First-principles data

r2SCAN+rVV10 run on Cs2AgGaF6 (#225) finished: net magnetization = 0.00 μB per atom
r2SCAN+rVV10 run on HgP2N4 (#40) finished: net magnetization = 0.00 μB per atom
r2SCAN+U run on Ba2CrO3 (Immm) finished: net magnetization = 0.00 μB per atom
r2SCANh run on Fr2GeH6 (#225) finished: net magnetization = 0.00 μB per atom
DFT-r2SCAN run on Ba(SCN)2 (C2/c) finished: net magnetization = 0.00 μB per atom
DFT-r2SCAN run on Ti3Nb2Ge3 (#193) finished: net magnetization = 0.00 μB per atom
DFT-r2SCAN run on Cs2C2O4(CO3) (#4) finished: net magnetization = 0.00 μB per atom
r2SCANh run on Sr3ZnSb2O9 (#164) finished: net magnetization = 0.00 μB per atom
DFT-r2SCAN run on NaCdPb (#62) finished: net magnetization = 0.00 μB per atom
DFT-r2SCAN run on Co4NiPt (#12) finished: net magnetization = 1.45 μB per atom
DFT-r2SCAN run on Sr3Cd2Zn4Ga4Ge2 (#139) finished: net magnetization = 0.00 μB per atom
DFT-r2SCAN run on Ca2BC2N2(CN) (#1) finished: net magnetization = 0.00 μB per atom
DFT-r2SCAN run on TiBeGe (#139) finished: net magnetization = 0.00 μB per atom
r2SCAN+U run on KPdCrF6 (#146) finished: net magnetization = 0.00 μB per atom
r2SCAN+rVV10 run on Rb2PdUO5 (#123) finished: net magnetization = 0.00 μB per atom
DFT-r2SCAN run on MgPtH6 (#225) finished: net magnetization = 0.00 μB per atom
DFT-r2SCAN run on Ca3N2 (#216) finished: net magnetization = 0.00 μB per atom
DFT-HSE06 run on Li3NiMn2F12 (#109) finished: net magnetization = 0.17 μB per atom
r2SCAN+rVV10 run on CdInBr3 (#62) finished: net magnetization = 0.00 μB per atom
DFT-r2SCAN run on BaAu2Se2 (#92) finished: net magnetization = 0.00 μB per atom
DFT-r2SCAN run on TiMoC2 (#141) finished: net magnetization = 0.00 μB per atom
r2SCAN+rVV10 run on Rb2PdICl5 (#107) finished: net magnetization = 0.00 μB per atom
r2SCAN+rVV10 run on InTeCl (P21/c) finished: net magnetization = 0.00 μB per atom
DFT-r2SCAN run on Mn4FeSb5 (#12) finished: net magnetization = 1.72 μB per atom